First-principles data

an intermediate of the gas-phase ligand exchange Cu(iPr-amd) + AlH(CH3)2 → CuH + Al(iPr-amd)(CH3)2, singlet, with both the old and the new bonds; iPr-amd: N,N'-diisopropylacetamidinate by r2SCAN-D4//ωB97X-D3(BJ) (remark: not checked against measurements) → enthalpy at 298 K relative to the separated reactants -285.0 kJ/mol
product complex of the gas-phase protolysis Al(N(CH3)2)3 + CH3OH → Al(N(CH3)2)2(CH3O) + HN(CH3)2, spin multiplicity 1 by r2SCAN-D4//ωB97X-D3(BJ) (remark: not checked against measurements) → enthalpy at 298 K relative to the separated reactants -170.6 kJ/mol
intermediate in the gas-phase formation of IrF5I and SiH2FI from IrF6 and SiH2I2 via ligand exchange, quartet, whose only reacting bonds are the old Ir-F and the new Si-F by ωB97M-V//ωB97X-D3(BJ) (remark: not checked against measurements; strong spin-orbit coupling is left out) → enthalpy at 298 K relative to the separated reactants -113.7 kJ/mol
the product complex of the gas-phase ligand exchange ReCl5 + AlH3 → ReHCl4 + AlH2Cl, triplet by PW6B95-D3(BJ)//ωB97X-D3(BJ) (remark: not checked against measurements; strong spin-orbit coupling is left out) → enthalpy at 298 K relative to the separated reactants -278.0 kJ/mol